{"formula": "w-Al0.67Sc0.33N(0001) capacitor (Mo(110) electrodes, shorted, V = 0)", "case": "8 cation planes thick, ordered alloy with zigzag chains of the rarer cation, bcc Mo strained to fit the film, abrupt single-domain model, with 1/3 H added for each outermost cation at its top interface, polarized toward the top interface", "xc": "PBEsol on r2SCAN+rVV10 geometries", "remark": "not checked against measurements", "through-thickness electric field in the film (positive along P, negative against it) [MV/cm]": 1.7}